Calculated properties

| Crystal | Space group | Method | Result |
|---|---|---|---|
| La6As3Te2Se | C2/m | r2SCAN+rVV10 | mean Bader basin volume (La) 23.7 Å³; mean Bader basin volume (As) 35.5 Å³; mean Bader basin volume (Te) 41.6 Å³; mean Bader basin volume (Se) 35.8 Å³ |
| SrCoNpO₅ | C2/c, No. 15 | r2SCAN+U | electrons per atom (filled shells, O 2p) 4.8; band centre from the valence band top (filled shells, O 2p) -2.92 eV |